r2SCAN+rVV10 gives tricarbonyl(trimethylenemethane)ruthenium adsorbed on a full inhibitor layer of benzenethiol (bound by PhSH → C6H5* + S* + ½ H2; 1.9 per nm²) on bare Ru(0001) (1.57 nm² cell) (remark: it binds more strongly between the inhibitors) a d_min(H_molecule–S_inhibitor) of 2.94 Å, a h(Ru) of the precursor above the uppermost heavy atom of the unperturbed layer of 3.4 Å and a net Bader charge on the adsorbed molecule of -0.03 e. r2SCAN+rVV10 gives dimethylbis(methylcyclopentadienyl)hafnium adsorbed on a full inhibitor layer of butanethiol (bound by BuSH + OH* → C4H9S* + H2O; 3.3 per nm²) on amorphous HfO2 with 6.7 OH per 100 Å² of surface (1.19 nm² cell) (remark: one patch of a glass that a learned potential made) a d_min(H_molecule–S_inhibitor) of 2.94 Å, a h(Hf) of the precursor above the uppermost heavy atom of the unperturbed layer of 1.5 Å and a net Bader charge on the adsorbed molecule of 0.01 e. r2SCAN+rVV10 gives tricarbonyl(trimethylenemethane)ruthenium adsorbed on a full inhibitor layer of ethanethiol (bound by EtSH → C2H5S* + ½ H2; 5.0 per nm²) on bare TiN(100) (1.78 nm² cell) (remark: its electronic state is in doubt) a d_min(H_molecule–S_inhibitor) of 3.00 Å, a h(Ru) of the precursor above the uppermost heavy atom of the unperturbed layer of 3.1 Å and a net Bader charge on the adsorbed molecule of -0.01 e.